Calculated properties

At the HSE06-D3(BJ)//r2SCAN+rVV10 level, the reaction [CH2O3S]H* + RuO4 → [CH2O3S]ORuO2(OH)* at a full inhibitor layer of methanesulfonic acid (bound by MeSO3H + OH* → CH3SO3* + H2O; 3.4 per nm²), less one molecule per cell, on amorphous SiO2 surface with an OH density of 4.1 nm⁻² (1.45 nm² cell) (remark: not checked against measurements; one patch of a glass that a learned potential made; the slab has a lower form) shows a reaction energy (from the separated reactants to the adsorbed products) of -1.54 eV.
At the PBEsol + transition-state theory with r2SCAN vibrations level, Si_ad on Si-terminated LaSi2(112) (ThSi2 type) (ideal cut, lowest-energy termination) (remark: the same calculation in r2SCAN missed its lab check on pure metals' adatoms; this ideal face wouldn't be stable in equilibrium) shows a log10 of the defect's own diffusion coefficient in cm²/s at 300 °C (across [-110]) of -13.8.
According to HSE06 hybrid DFT, the point defect Ge_i in IGZO (space group P2/m) (with its cations ordered, in the lowest form on its migration path) (remark: a rival form or path lies close; not checked against measurements) has a lowest principal value of the elastic dipole (positive if it expands the crystal) (charge +2, Fermi level at the valence band top) of 18.1 eV, a middle principal value of the elastic dipole (positive if it expands the crystal) (charge +2, Fermi level at the valence band top) of 21.0 eV and a highest principal value of the elastic dipole (positive if it expands the crystal) (charge +2, Fermi level at the valence band top) of 42.6 eV.
According to RPBE//rev-vdW-DF2, Pt7Zn12 (space group Pbam) (remark: not checked against measurements) has a harmonic enthalpy of formation at 298 K of -0.479 eV/atom.
At the scalar-relativistic CCSD(T) level, a two-atom system of uncharged Ar and Sb in free space (lowest electronic state found, relative to the separate atoms) (remark: not checked against measurements) shows an interaction energy (0.9 Å apart) of 238.3 eV, an interaction energy (1 Å apart) of 161.9 eV, an interaction energy (1.1 Å apart) of 112.2 eV, an interaction energy (1.2 Å apart) of 78.04 eV, an interaction energy (1.3 Å apart) of 54.10 eV and an interaction energy (1.4 Å apart) of 37.38 eV.
At the HSE06 (relaxed in HSE06) level, V_O defect in amorphous Ga2O3 (31 sampled sites that can trap electrons, Fermi level at the conduction band minimum) (remark: a learned potential made the glass; not checked against measurements) shows a share of sites whose stable charge is 0 of 97 % and a share of sites whose stable charge is +2 of 3 %.
According to transition-state theory on r2SCAN+rVV10, a single Ir adatom at an A step (with a square microfacet), with Ti in every second site of its edge, of Ir(111) (remark: this method missed its lab check on barriers; the added element's arrangement is assumed) has a rate per path of descending the step by a hop (25 °C) of 0.0079 s⁻¹, a rate per path of descending the step by a hop (100 °C) of 6.5 s⁻¹, a rate per path of descending the step by a hop (250 °C) of 14000 s⁻¹ and a rate per path of descending the step by a hop (400 °C) of 960000 s⁻¹.
According to r2SCAN+rVV10, a free-standing (10-10) film of 12 cation layers cut from α (corundum, R-3c) Al2O3 (indexed on a 4.8 × 4.8 × 13.0 Å cell, with 3 HF taken up on each face per 62 Å² cell) (remark: not checked against measurements) has an effective coordination number in cation layer 1 (counted from the surface, mean of both faces) of 4.6, an effective coordination number in cation layer 2 (counted from the surface, mean of both faces) of 5.5, an effective coordination number in cation layer 3 (counted from the surface, mean of both faces) of 5.6, an effective coordination number in cation layer 4 (counted from the surface, mean of both faces) of 5.8, an effective coordination number in cation layer 5 (counted from the surface, mean of both faces) of 5.8 and an effective coordination number in cation layer 6 (counted from the surface, mean of both faces) of 5.8.
At the ωB97X-D3(BJ) level, gaseous CdBr⁺ (singlet, cation of: cadmium monobromide) shows a Cd-Br distance of 2.360 Å.
According to r2SCAN with semicore states, an O atom (bonded to 2 In and 2 Zn at 1.98 to 2.18 Å) in amorphous phase of In-Ga-Zn-O with 3:1:2 cation stoichiometry (defect-free, quenched sample 2) (remark: such values missed their lab check; a learned potential made the glass) has a quadrupole coupling C_Q of ¹⁷O of 2.51 MHz.
At the B3LYP-D4/C-PCM level, the oxidative attack of aqueous H2O2, together with HF, on the Si–Ge bond of the SiGe model cluster SiH2(GeH3)-GeH3 (3 further explicit waters, etchant at 1 mol/L, its parts already together, one-step oxidation) (remark: this method missed its lab check; ωB97M-V's barriers for Ge and SiGe are far above those from measured etch rates) shows a Gibbs energy rise at 25 °C (between the two points that set ωB97M-V's barrier) of 119.4 kJ/mol.
According to DFT-LDA, a 5-layer stack of H-MoTe2 in AbA BcB AbA BcB AbA stacking (sites lettered from the bottom, anions in capitals) (remark: not checked against measurements) has a valence band maximum relative to the vacuum above of -4.960 eV and a conduction band minimum relative to the vacuum above of -4.184 eV.
At the rev-vdW-DF2//r2SCAN+rVV10 level, initially clean RuAl(110) after adsorption of 8.0 Br atoms per nm² (1.00 nm² cell) (remark: r2SCAN+rVV10 missed its lab check on level shifts; r2SCAN+rVV10's magnetism here may be an artefact) shows a work function of 4.70 eV and a change in work function from the unmodified surface of -0.23 eV.
At the r2SCAN-D4//ωB97X-D3(BJ) level, the gas-phase dissociative electron attachment e⁻ + TaEt → Ta + C2H5⁻ (remark: not checked against measurements; an atom's spin-orbit lowering may be too small) shows a thermochemical threshold energy at 0 K of 2.75 eV.
At the ωB97M-V//ωB97X-D3(BJ) level, the gas-phase dissociation Ir(MeCp)2⁺ → Ir(MeCp)⁺ + MeCp (remark: not checked against measurements) shows a dissociation energy at 0 K of 6.98 eV.
At the r2SCAN+rVV10 level, thiophene adsorbed on β-Si3N4(0001) with 6.0 F and 6.0 NH per nm² (coverage 0.67 per nm², intact) shows a shortest hydrogen bond (N-H···S, from the surface's H to the acceptor) of 2.61 Å.
According to r2SCAN meta-GGA, the point defect F_N in gallium nitride (charge 0) (remark: such values missed their lab check, which had only other elements) has an initial-state Ga 2p binding-energy shift from the perfect crystal (one atom 1.9 Å from the defect's centre) of 0.53 eV, an initial-state Ga 2p binding-energy shift from the perfect crystal (one atom 2.0 Å from the defect's centre) of 0.63 eV, an initial-state Ga 2p binding-energy shift from the perfect crystal (one atom 2.3 Å from the defect's centre) of 0.08 eV, an initial-state Ga 2p binding-energy shift from the perfect crystal (one atom 2.8 Å from the defect's centre, the lower in value of 2 sorts there) of -0.23 eV, an initial-state Ga 2p binding-energy shift from the perfect crystal (one atom 2.8 Å from the defect's centre, the higher in value of 2 sorts there) of 0.08 eV and an initial-state Ga 2p binding-energy shift from the perfect crystal (one atom 3.1 Å from the defect's centre) of 0.03 eV.
At the transition-state theory on rev-vdW-DF2//r2SCAN+rVV10 level, the reaction Hf(NEtMe)4 → Hf(NEtMe)3* + NEtMe* (Hf(NEtMe)4 = tetrakis(ethylmethylamido)hafnium) at a full inhibitor layer of 3-hexyne (bound by hexyne → C6H9* + ½ H2; 2.7 per nm²), less one molecule per cell, on clean copper (111) surface (1.48 nm² cell, gas at 10 Pa) (remark: not checked against measurements; the inhibitors move aside, over an unknown barrier; with estimated vibrations) shows a log10 of the rate constant of the reaction from the adsorbed state in s⁻¹ (250 °C) of -10.8.
According to rev-vdW-DF2, Rh(C2H4)(acac)* → Rh(C2H4)* + acac* on Rh(111) (acac: acetylacetonate) (remark: this method puts whole depositions too far uphill) has a reaction energy (each species adsorbed separately) of 0.02 eV.
According to transition-state theory on optB88-vdW//r2SCAN+rVV10, the reaction RuO4 → RuO3* + O* at a full inhibitor layer of pyridine (bound by pyridine → C5H4N* + ½ H2; 4.5 per nm²) on bare TiN(100) slab (1.78 nm² cell, gas at 10 Pa) (remark: not checked against measurements; from a constrained structure, not a true saddle; its electronic state is in doubt; with estimated vibrations) has a log10 of the reaction probability per collision (250 °C) of 0.0.
According to HSE06 hybrid DFT, an O vacancy with added 2 H near the interface of amorphous Al2O3 on amorphous InGaZn4O7 (0.4 Å into the amorphous Al2O3 from interface 2) (remark: one site in one model; includes a wider rearrangement of the stack; not checked against measurements) has a binding energy (positive if bound) relative to 2 free H atoms (charge 0 before and after) of 4.58 eV.
According to r2SCAN-D4//ωB97X-D3(BJ), the gas-phase dissociative electron attachment e⁻ + Hf(O)H2 → HfH2⁻ + O (remark: not checked against measurements) has a thermochemical threshold energy at 0 K of 7.39 eV.
According to r2SCAN+SOC, TaRhTe4 (space group Pmn21) (r2SCAN structure, axes a < b < c) (remark: without dispersion, so weakly bound layers or chains may lie too far apart; its Fermi surface is small, so slight doping could change this greatly) has a ballistic conductance per area (across the (111) plane) of 0.0411 ×10¹⁵ S/m².
At the CCSD(T)//ωB97X-D3(BJ) level, the gas-phase dissociative electron attachment e⁻ + SiF(NHMe) → Si(NHMe)⁻ + F (remark: not checked against measurements; a ground state's spin is unsure) shows a thermochemical threshold energy at 0 K of 6.26 eV.